Computed values

| Compound | Case | Functional | Remark | C_Q (e²qQ/h) of ⁶⁷Zn [MHz] |
|---|---|---|---|---|
| amorphous Ga-Zn oxide (Ga:Zn = 1:5) | Zn atom (bonded to 3 O; to 4 O without the defect; 1.63 Å from the defect) at an O vacancy (charge 0; the missing O was bonded to 1 Ga and 3 Zn; nearest metals Zn at 1.5 Å, Zn at 1.6 Å, Zn at 1.6 Å, Ga at 2.6 Å and Zn at 3.2 Å) | HSE06 on r2SCAN geometries | such values missed their lab check; a learned potential made the glass | 20.1 |
| amorphous In-Ga-Zn oxide (In:Ga:Zn = 5:1:3) | Zn atom (bonded to 4 O at 1.94 to 2.06 Å), defect-free, quenched sample 6 | LAK on r2SCAN geometries | such values missed their lab check; a learned potential made the glass | 20.1 |
| a-InGaZnO (In:Ga:Zn = 1:4:1) | Zn atom (bonded to 4 O; 3.24 Å from the defect) at an O vacancy holding one H (charge -1; as H on metal; the missing O was bonded to 1 In and 2 Ga; nearest metals Ga at 1.8 Å, Ga at 2.0 Å, In at 2.5 Å, Zn at 3.3 Å and Ga at 3.4 Å) | LAK on r2SCAN geometries | such values missed their lab check; a learned potential made the glass; it may ionize in a larger cell; metals trap two of the electrons, and in HSE06 such forms are almost never as stable as charge +1 | -25.9 |
| amorphous In-Ga-Zn oxide (In:Ga:Zn = 1:1:4) | Zn atom (bonded to 5 O; 3.94 Å from the defect) at an O vacancy (charge 0; the missing O was bonded to 1 Ga and 2 Zn; nearest metals Ga at 1.5 Å, Zn at 1.7 Å, Zn at 2.2 Å, Zn at 3.1 Å and Zn at 3.2 Å) | LAK on r2SCAN geometries | such values missed their lab check; a learned potential made the glass | -28.3 |